DFT results

Compound	Space group	Case	Method	Result
NiAgCu3Al2	Cm	-	r2SCAN	density of states within about 0.4 eV of the Fermi level 0.303 states/eV per atom; highest zone-centre vibration of the computed cell 326.5 cm⁻¹
TiNb2Al9	Fmmm	at 5 GPa	r2SCAN	density of states within about 0.4 eV of the Fermi level 0.259 states/eV per atom
ScNi3B2	P6/mmm	-	r2SCAN	density of states within about 0.4 eV of the Fermi level 0.538 states/eV per atom; highest zone-centre vibration of the computed cell 676.2 cm⁻¹
Ti2TaNbGe4As4	I4mm	-	TM	density of states within about 0.4 eV of the Fermi level 0.287 states/eV per atom; energy of mixing from TiNbGe2As2 and TiTaGe2As2 in the P4mm structure -0.338 meV/atom
HfNbNi	P4/nmm	-	r2SCAN	density of states within about 0.4 eV of the Fermi level 0.792 states/eV per atom
Ca10CuAg	I4/mmm	+1.2% biaxial strain in the (110) plane	LDA	density of states within about 0.4 eV of the Fermi level 1.055 states/eV per atom; energy relative to the unstrained cell 1.756 meV/atom; mean in-plane stress, positive in tension 0.579 GPa
Y2ScRh3Ni3In3	Imm2	+1% biaxial strain in the (010) plane	vdW-DF3-opt1	density of states within about 0.4 eV of the Fermi level 0.672 states/eV per atom
TaGeAs	P3212	-	rev-vdW-DF2	density of states within about 0.4 eV of the Fermi level 0.452 states/eV per atom; shear modulus (Hill average) 70.57 GPa; Young's modulus (Hill average) 181.2 GPa; highest zone-centre vibration of the computed cell 227.8 cm⁻¹; Poisson's ratio (Hill average) 0.284; longitudinal speed of sound in a polycrystal 4.657 km/s